Computed values

When Ca4GeS5 (space group I4, No. 79) is calculated with LDA (remark: doubtful), the mean electron effective mass is 0.42 m_e.

We ran PBEsol on CsRbAg2S6 (space group C2, No. 5) and found that its mean electron effective mass is 0.42 m_e.

We ran WC on MgCd3HgTe5 (space group Cm) and found that its mean electron effective mass is 0.05 m_e.

We ran PBEsol on Cs3Rb2AuBi2 (space group R-3m, No. 166) and found that its mean electron effective mass is 0.15 m_e.

When BaAg2SiSe2Te2 (space group Fmm2, No. 42) is calculated with rMS-RPBEl, the mean electron effective mass is 0.16 m_e.

We ran MS1 on CdHg2S3 (space group Cmc21, No. 36) and found that its mean electron effective mass is 0.05 m_e.

We ran PBEsol on ordered K2.5Na0.5P (space group P3m1, No. 156) (remark: doubtful: the gap is so narrow that the bands may be inverted) and found that its mean electron effective mass is 0.10 m_e.

We ran mBJ on Pb3Nb2O8 (space group R-3m, No. 166) and found that its mean electron effective mass is 1.79 m_e.

We ran PBEsol on BaPb3Se3S (space group I4/mmm) and found that its mean electron effective mass is 0.16 m_e.

When ordered MgBr0.5I1.5 (space group Pm, No. 6) is calculated with r2SCAN+D3(BJ), the mean electron effective mass is 0.56 m_e.

We ran PBEsol on Be6Hg2Mg3ZnTe12 (space group Cm, No. 8) (remark: doubtful) and found that its mean electron effective mass is 0.34 m_e.

We ran HSE12+SOC on Y2PbTe4 (space group C2/m) and found that its mean electron effective mass is 0.27 m_e.

We ran r2SCAN on Be2SnSiSb3As (space group P1, No. 1) and found that its mean electron effective mass is 0.26 m_e.

When a sheet of HgTeCl (space group P-1) (2 layers) is calculated with LDA, the mean electron effective mass is 0.23 m_e.

When CdMgHgZnS4 (space group C2, No. 5) is calculated with r2SCAN, the mean electron effective mass is 0.18 m_e.

When BaSr3PBr5 (space group Imm2, No. 44) is calculated with PBEsol, the mean electron effective mass is 0.46 m_e.

When LiAg3Cl4 (space group I-42m) is calculated with r2SCAN, the mean electron effective mass is 0.39 m_e.

When GaSc2N3 (space group Imm2, No. 44) is calculated with r2SCAN, the mean electron effective mass is 0.72 m_e.

When CoS2Cl2 (space group C2/m, No. 12) is calculated with r2SCAN+rVV10 (remark: doubtful), the mean electron effective mass is 0.79 m_e.

We ran r2SCAN+rVV10 on Y2CS (space group P63/mmc, No. 194) and found that its mean electron effective mass is 0.24 m_e.

When a free-standing 2D crystal of GaAlSe3 (space group C2/m, No. 12) (2-layer-thick film) is calculated with GAM, the mean electron effective mass is 0.22 m_e.

We ran LAK on YNbN2O (space group Pmc21, No. 26) (remark: doubtful) and found that its mean electron effective mass is 1.19 m_e.

When SrPb2TeSe2 (space group Imm2, No. 44) is calculated with PBEsol (remark: doubtful), the mean electron effective mass is 0.22 m_e.

We ran TASK on P2WO8 (space group P-3m1) and found that its mean electron effective mass is 0.74 m_e.

We ran HSE06+D3(BJ) on Ag2TeCl6 (space group R-3, No. 148) (remark: doubtful) and found that its mean electron effective mass is 1.40 m_e.

We ran PBEsol+D3 on KNaSrCaBr6 (space group R3) and found that its mean electron effective mass is 0.35 m_e.

When Cd4Hf3SnO12 (space group P-1) is calculated with PBEsol, the mean electron effective mass is 0.27 m_e.

We ran BEEF-vdW on BaSrTl4S4 (space group P2/m, No. 10) and found that its mean electron effective mass is 0.33 m_e.

When Mg2Al2Se3Te2 (space group P-3m1) is calculated with r2SCAN+D4, the mean electron effective mass is 0.32 m_e.

When Zr5GeN8 (space group I-4, No. 82) is calculated with PBEsol, the mean electron effective mass is 0.29 m_e.

We ran EV93 on Mg2Zn3SSe4 (space group R3m, No. 160) and found that its mean electron effective mass is 0.21 m_e.

When K2Fe2AlGaH12 (space group C2, No. 5) is calculated with LDA, the mean electron effective mass is 1.30 m_e.